Calculated properties

We ran r2SCAN on S on C's site in 4H-SiC [P63mc] (on the 2b site with 4 Si neighbours at a mean 1.88 Å) (remark: this charge state isn't settled) and found that its distance from the S atom to its nearest neighbour, Si (charge 0) is 2.16 Å and its displacement of the S atom from the lattice site (charge 0) is 0.08 Å.

When an In atom (bonded to 6 O at 2.08 to 2.58 Å) in amorphous indium gallium oxide with an atomic In:Ga ratio of 1:1 (defect-free, quenched sample 2) is calculated with LAK on r2SCAN geometries (remark: such values missed their lab check, which had only other elements; a learned potential made the glass), the quadrupole coupling C_Q of ¹¹⁵In is 307 MHz.

We ran HSE06 on La-doped t-Hf₀.₅Zr₀.₅O₂ (P42/nmc) with 6.25% cation substitution, 1.56% charge-compensating and 1.56% uncompensated O vacancies per O site (stress-free, one quasi-random Hf15Zr15La2O62 cell) (remark: the same calculation in r2SCAN+rVV10 missed its lab check; the tetragonal cell is distorted, and is tetragonal only on average; the cell is held, and may deform if free; linear only in small fields; functionals disagree widely) and found that its mean static permittivity (at fixed strain) is 43.9, its lowest principal static permittivity (at fixed strain) is 22.0, its middle principal static permittivity (at fixed strain) is 44.6 and its highest principal static permittivity (at fixed strain) is 65.2.

We ran transition-state theory on optB88-vdW//r2SCAN+rVV10 on aniline adsorbed on bare Rh(111) slab (0.99 nm² cell) (remark: not checked against measurements; its electronic state is in doubt; r2SCAN+rVV10's magnetism here may be an artefact) and found that its Arrhenius activation energy of molecular desorption (250 °C) is 2.60 eV, its log10 of the rate constant of molecular desorption in s⁻¹ (150 °C) is -11.1, its log10 of the rate constant of molecular desorption in s⁻¹ (250 °C) is -5.2, its log10 of the rate constant of molecular desorption in s⁻¹ (350 °C) is -1.2 and its log10 of the rate constant of molecular desorption in s⁻¹ (450 °C) is 1.7.

We ran r2SCAN on an O atom (bonded to 2 In and 1 Ga; 3.05 Å from the defect) at interstitial H (charge +1; as a hydroxyl; nearest metals Zn at 2.3 Å, Ga at 2.4 Å, Zn at 2.8 Å, In at 3.0 Å and Ga at 3.1 Å) in a-InGaZnO₄ (remark: such values missed their lab check; a learned potential made the glass; the structure isn't a minimum in HSE06; includes a lasting rearrangement of the glass) and found that its quadrupole coupling C_Q of ¹⁷O is 5.20 MHz and its field-gradient asymmetry η is 0.16.

We ran r2SCAN with a full core hole on an O atom (neighbours Zn at 1.92 Å (which has 4 O), Zn at 2.00 Å (4 O), Zn at 2.01 Å (4 O), Zn at 2.05 Å (4 O); 2.42 Å from the defect) at an O vacancy (charge +2; the missing O was bonded to 1 Ga and 3 Zn; nearest metals Zn at 2.2 Å, Zn at 2.4 Å, Ga at 2.4 Å, Zn at 2.6 Å and Ga at 3.1 Å) in amorphous In-Ga-Zn oxide (In:Ga:Zn = 1:1:4) (remark: such values missed their lab check; a learned potential made the glass) and found that its shift of the onset of the O K-edge absorption (relative to the same atom without the defect) is 0.00 eV and its shift of the centroid of the O K-edge absorption (relative to the same atom without the defect) is -0.26 eV.

When the formation of MoO(NH₂NH)(OH)Br₂ from MoO₂Br₂ and N₂H₄ via gas-phase addition is calculated with transition-state theory with Eckart tunneling on ωB97M-V//ωB97X-D3(BJ) (remark: not checked against measurements; may be far slower at low pressure), the log10 of the reaction probability per collision (100 °C, high-pressure limit) is -14.0, the log10 of the reaction probability per collision (200 °C, high-pressure limit) is -12.5, the log10 of the reaction probability per collision (300 °C, high-pressure limit) is -11.3 and the log10 of the reaction probability per collision (400 °C, high-pressure limit) is -10.5.

When the reaction SiH2Cl2(g) → SiHCl2* + H* (dissociative adsorption) at two bonded surface atoms (bare Si and bare Si) on H-covered Si(110) surface, apart from the reacting sites (1.25 nm² cell) is calculated with rev-vdW-DF2//r2SCAN+rVV10 (remark: r2SCAN+rVV10 missed its lab check on barriers), the activation barrier (from the adsorbed state) is 0.35 eV, the transition-state energy (relative to the separated reactants) is -0.04 eV, the reverse barrier is 2.20 eV and the overall barrier (largest rise from any state to a later one) is 0.35 eV.

When interstitial Rb in amorphous InGaZnO₄ (charge +1, Fermi level at mid-gap, mean over cells' lowest sites) is calculated with r2SCAN (remark: not checked against measurements; a learned potential made the glass), the solution energy (against bulk Rb) is -2.20 eV and the solution energy (against a free Rb atom) is -2.94 eV.

When an O atom (bonded to 2 In and 2 Zn; 2.62 Å from the defect) at interstitial H (charge -1; as a hydroxyl; nearest metals Zn at 2.5 Å, Zn at 2.5 Å, Zn at 2.6 Å, Zn at 2.6 Å and In at 2.7 Å) in amorphous indium zinc oxide with an atomic In:Zn ratio of 1:2 is calculated with r2SCAN (remark: not checked against measurements; a learned potential made the glass; it may ionize in a larger cell; metals trap two of the electrons, and in HSE06 such forms are almost never as stable as charge +1; without the cell's charged background, about 0.2 eV higher per unit of positive charge; with the core hole its sign may differ), the initial-state O 1s binding-energy shift (relative to its element's mean in the defect-free film) is -0.04 eV and the initial-state O 1s binding-energy shift (relative to the same atom without the defect) is -0.16 eV.

We ran r2SCAN on an O atom (bonded to 2 Ga and 2 Zn; 2.84 Å from the defect) at interstitial H (charge +1; as a hydroxyl; nearest metals Zn at 2.4 Å, Ga at 2.6 Å, Ga at 2.6 Å, Zn at 2.8 Å and Zn at 2.8 Å) in amorphous Ga-Zn oxide (Ga:Zn = 5:1) (remark: not checked against measurements; a learned potential made the glass; without the cell's charged background, about 0.2 eV higher per unit of positive charge; with the core hole its sign may differ) and found that its initial-state O 1s binding-energy shift (relative to its element's mean in the defect-free film) is -0.28 eV and its initial-state O 1s binding-energy shift (relative to the same atom without the defect) is 0.25 eV.

When the model's 53 O atoms bonded to three Hf in the monoclinic HfO2(001) in a stack of monoclinic-phase HfO₂(001) capacitor with TaN(001) electrodes is calculated with PBEsol on r2SCAN geometries (remark: atoms' shifts narrowly missed their lab check; one small model of the interface; the stack has a lower, rebuilt form; the shift's zero is unsure by a few tenths of an eV), the mean initial-state O 1s binding-energy shift (relative to the mean line 3 to 5.5 Å from the metal in the monoclinic HfO2(001)) is -0.15 eV, the lowest initial-state O 1s binding-energy shift (relative to the mean line 3 to 5.5 Å from the metal in the monoclinic HfO2(001)) is -0.48 eV and the highest initial-state O 1s binding-energy shift (relative to the mean line 3 to 5.5 Å from the metal in the monoclinic HfO2(001)) is 0.29 eV.

When Fe-doped tetragonal (P42/nmc) Hf₀.₅Zr₀.₅O₂ with Fe on 18.8% of cation sites and compensating vacancies on 4.69% of O sites (stress-free, one quasi-random Hf13Zr13Fe6O61 cell) is calculated with r2SCAN+rVV10 (remark: the tetragonal cell is distorted, and is tetragonal only on average), the effective coordination number of O is 3.3 and the mean bond length of O is 2.104 Å.

When the reaction Zr* + 4 F* + 2 Ga(NMe2)3(g) → Zr vacancy + ZrF2(NMe2)2(g) + 2 GaF(NMe2)2(g) at a top Zr atom (originally bonded to already come out onto the surface, 6.4 Å from its site, and has 6 F) on fluorinated monoclinic ZrO₂(-111) surface at a F coverage of 18.0 nm⁻² (in a rebuilt form of the surface, 1.33 nm² cell) is calculated with RPBE//r2SCAN+rVV10 (remark: r2SCAN+rVV10 missed its lab check on which materials etch; the surface has many rebuilt forms, and lower ones may exist; the surface is metastable, as it has a lower form), the overall reaction energy per atom removed is 1.56 eV.

When an In atom (bonded to 6 O; 3.78 Å from the defect) at an O vacancy holding one H (charge +1; as H on metal; the missing O was bonded to 1 In, 2 Ga and 1 Zn; nearest metals Ga at 1.8 Å, In at 2.0 Å, Ga at 2.5 Å, Zn at 2.6 Å and Ga at 3.7 Å) in amorphous 1:2:1 indium-gallium-zinc oxide is calculated with LAK on r2SCAN geometries (remark: such values missed their lab check, which had only other elements; a learned potential made the glass), the quadrupole coupling C_Q of ¹¹⁵In is -409 MHz.

We ran PBEsol ΔSCF on r2SCAN+rVV10 geometries on a surface O atom (bonded to Si, and to W of the adsorbate; 0.4 Å below the adsorbate-free surface's top heavy atom) beside the adsorbed product of the step O-H* + W(NtBu)2(NMe2)2 → O-W(NtBu)2(NMe2)* + HNMe2 on α-cristobalite SiO₂(101) surface with 4.9 single silanol groups per nm² (coverage 0.61 per nm²) (remark: its lab check passed, but had no case like this; the product may have lower forms) and found that its core-level O 1s binding energy (from the vacuum level of the adsorbate-free surface, calibrated to one measured line) is 536.96 eV and its core-level O 1s binding-energy shift (relative to the substrate's own line) is -0.98 eV.

We ran HSE06 on Re at the W position in 2H-tungsten(IV) sulfide and found that its emission width at 300 K (hole capture at charge 0) is 0.28 eV.

When a free-standing (011) film of 16 cation layers cut from monoclinic (P21/c) HfO2 (bare) is calculated with r2SCAN+rVV10 (remark: not checked against measurements), the mean cation Bader charge in cation layer 1 (counted from the surface, mean of both faces) is 2.58 e, the mean cation Bader charge in cation layer 2 (counted from the surface, mean of both faces) is 2.64 e, the mean cation Bader charge in cation layer 3 (counted from the surface, mean of both faces) is 2.65 e, the mean cation Bader charge in cation layer 4 (counted from the surface, mean of both faces) is 2.65 e, the mean cation Bader charge in cation layer 5 (counted from the surface, mean of both faces) is 2.65 e and the mean cation Bader charge in cation layer 6 (counted from the surface, mean of both faces) is 2.65 e.

We ran r2SCAN ΔSCF on an O atom (bonded to 2 Hf at 2.10 to 2.20 Å and 2 Ti at 2.23 to 2.41 Å; 2.3 Å from the defect's centre; 1.5 Å into the orthorhombic Hf0.5Zr0.5O2 from the electrode's outer plane that the polarization points towards) at a Ti vacancy (in the electrode's outer plane that the polarization points towards) in a stack of orthorhombic Hf0.5Zr0.5O2 between TiN(111) electrodes with 5.6 more O per nm² (remark: atoms' shifts narrowly missed their lab check; one small model of the interface; the oxide has a head-to-head domain wall; the oxide's binding energies are probably too high) and found that its core-level O 1s binding energy (from the Fermi level, calibrated to one measured line) is 531.32 eV.

We ran CCSD(T)//ωB97X-D3(BJ) on the dissociative attachment process e + CFClI₂ → I⁻ + CFClI in the gas phase (remark: not checked against measurements) and found that its thermochemical threshold energy at 0 K is -1.12 eV.

When a free pair of neutral hafnium and platinum atoms (lowest electronic state found, relative to the separate atoms) is calculated with scalar-relativistic LDA (remark: not checked against measurements), the interaction energy (0.45 Å apart) is 7409.1 eV, the interaction energy (0.5 Å apart) is 5208.8 eV, the interaction energy (0.6 Å apart) is 2628.4 eV, the interaction energy (0.7 Å apart) is 1425.6 eV, the interaction energy (0.8 Å apart) is 806.9 eV and the interaction energy (0.9 Å apart) is 468.7 eV.

When a C atom (bonded to 3 H and In, and to Mo of the surface) of intact adsorbed InMe3 on Mo(110) (clean surface) (coverage 0.89 per nm²) is calculated with PBEsol ΔSCF on r2SCAN+rVV10 geometries (remark: its lab check passed, but had no case like this; partly dissociated, with a bond stretched by over 18%; at best metastable, as a reacted form is lower), the core-level C 1s binding energy (from the Fermi level, calibrated to one measured line) is 283.24 eV.

When the Rh vacancy on the Al/Rh-terminated (110) surface of CsCl-type RhAl (ideal cut) is calculated with r2SCAN (remark: this method missed its lab check on pure metals' adatoms), the migration barrier (along [001]) is 2.18 eV, the activation energy of diffusion, formation plus migration (along [001], stoichiometric crystal at 300 °C) is 3.16 eV, the migration barrier (across [001]) is 2.81 eV and the activation energy of diffusion, formation plus migration (across [001], stoichiometric crystal at 300 °C) is 3.79 eV.

When F at the Rh(111)/TaN(0001) coincidence interface with N-terminated WC-type TaN (one solute atom per 1.00 nm², matched at 16:13 surface cells, rotated by 13.9°, TaN strained by 1.5% and 1.5%) is calculated with r2SCAN (remark: not checked against measurements; an idealized interface, with no sites tried inside the TaN; the fracture surfaces are metastable; the host has moments that may be an artifact), the free-surface segregation energy from a substitutional site in bulk Rh (negative if bound) (solute on the TaN fracture surface) is -6.63 eV.

We ran detailed balance with unit sticking on rev-vdW-DF2 on AlHI₂ surface species on an Al₃Ta(110) slab with aluminum termination (remark: this method missed its lab check on binding energies) and found that its log10 of the desorption rate constant in s⁻¹ (200 °C) is -8.6, its log10 of the desorption rate constant in s⁻¹ (300 °C) is -4.1 and its log10 of the desorption rate constant in s⁻¹ (400 °C) is -0.9.

We ran ωB97M-V/SMD//B3LYP-D4 on the first transition state in the aqueous cleavage of the Si-O bond of Si(OH)2F-OSi(OH)3 (a cluster model of SiO2) by HO2⁻ (keeping its O-O bond) (3 further explicit waters, etchant at 1 mol/L, associative path; at this point: Si-O forms) and found that its Si-O Wiberg bond order (bond to the leaving group) is 0.70, its intrinsic atomic orbital charge on the central Si is 1.95 e, its intrinsic atomic orbital charge on the leaving O is -1.02 e and its Si-O Wiberg bond order (forming bond) is 0.21.

We ran harmonic transition-state theory on r2SCAN+rVV10//rev-vdW-DF2 on the reaction Ru(chd)(CO)3* → Ru(cyclo[CH2CHCHCHCHCH])(CO)3* + H* on Ru(0001) precovered with 5.0 O per nm² (1.59 nm² cell, chd: 1,3-cyclohexadiene) (remark: the same calculation in rev-vdW-DF2 missed its lab check on clean surfaces' barriers; the barrier may be too high, as the path starts above the reactants' lowest state; may be too fast, as any rise to the separated fragments isn't counted) and found that its log10 of the forward rate constant in s⁻¹ (200 °C) is 1.8, its log10 of the forward rate constant in s⁻¹ (300 °C) is 4.0, its log10 of the forward rate constant in s⁻¹ (400 °C) is 5.5 and its log10 of the reaction probability per collision from the gas (300 °C, if the layer doesn't block it) is 0.0.

When a perfect crystal of fcc Cu (pulled normal to (210) at 0 K with the lateral lattice held and no shear, in its smallest cell, which allows no slip, tension positive) is calculated with r2SCAN, the normal stress (at 18% strain) is 20.5 GPa, the normal stress (at 21% strain) is 21.4 GPa, the normal stress (at 24% strain) is 22.1 GPa, the normal stress (at 27% strain) is 22.5 GPa, the normal stress (at 30% strain) is 22.7 GPa and the normal stress (at 30.75% strain) is 22.7 GPa.

When a defect pair of substitutional Mg and substitutional As in carbon [Fd-3m] (in its lowest form at each charge) is calculated with HSE06, the relaxation volume (charge 0) is 18.4 Å³, the slope of the formation energy with tensile biaxial strain in the (001) plane (charge 0) is -952 meV/%, the slope of the formation energy with tensile strain under uniaxial stress along [110] (charge 0, minimum over orientations) is -618 meV/% and the slope of the formation energy with tensile strain under uniaxial stress along [110] (charge 0, maximum over orientations) is -325 meV/%.

When the reaction [C4H10O3Si]H* + MoO2Cl2 → [C4H10O3Si]MoO2Cl* + HCl at a full inhibitor layer of butyltrihydroxysilane (bound by Si(nBu)(OH)3 + OH* → SiC4H11O3* + H2O; 3.6 per nm²), less one molecule per cell, on amorphous Al₂O₃ with 7.2×10¹⁴ OH/cm² (1.11 nm² cell, gas at 10 Pa) is calculated with transition-state theory on HSE06-D3(BJ)//r2SCAN+rVV10 (remark: not checked against measurements; an unconfirmed saddle; one patch of a glass that a learned potential made; the reference layer relaxed to a lower form; the slab has a lower form; with estimated vibrations), the log10 of the rate constant of the reaction from the adsorbed state in s⁻¹ (400 °C) is 5.3.

When Si–N bond rupture upon HCl attack on the silicon nitride model compound Si(NH₂)₂F-NHSiH₃ in aqueous media (3 further explicit waters, etchant at 1 mol/L, its parts already together, associative path) is calculated with LC-ωPBE-D3(BJ)/SMD//B3LYP-D4 (remark: this method missed its lab check), the Gibbs energy of the third intermediate relative to the separated reactants (adduct, 25 °C) is -65.3 kJ/mol, the Gibbs energy of the fourth transition state relative to the separated reactants (Si-Cl forms, 25 °C) is 6.5 kJ/mol, the Gibbs energy of the fourth intermediate relative to the separated reactants (adduct, 25 °C) is -18.4 kJ/mol, the Gibbs energy of the fifth transition state relative to the separated reactants (Si-N breaks, 25 °C) is 11.4 kJ/mol and the Gibbs energy of the product complex relative to the separated reactants (25 °C) is -37.2 kJ/mol.

When the etch reaction ZnO(s) + 2 HCl(g) + NH3(g) → ZnCl2(NH3)(g) + H2O(g) of bulk ZnO [P63mc] is calculated with HSE06-D3(BJ)//r2SCAN+rVV10 (remark: only r2SCAN+rVV10 has a lab check's verdict), the overall reaction energy per atom removed is -0.95 eV.